With rev-vdW-DF2, we obtain for RuCp2 adsorbed on bare β-Mo2N(001) (molecular adsorption, coverage 0.69 nm⁻²) (remark: partly dissociated, with a bond stretched by over 18%; the surface is metastable, as it has a lower form; a bond of the surface opens) a min. d(Ru–Mo), adsorbate Ru to surface Mo of 2.53 angstrom.
With rev-vdW-DF2, we obtain for (benzene)(1,3-cyclohexadiene)ruthenium adsorbed on Mo(110), with half a layer of O in threefold hollows (2×1) (molecular adsorption, coverage 0.89 nm⁻²) (remark: partly dissociated, with a bond stretched by over 18%; at best metastable, as a reacted form is lower in r2SCAN+rVV10) a min. d(Ru–Mo), adsorbate Ru to surface Mo of 2.75 angstrom.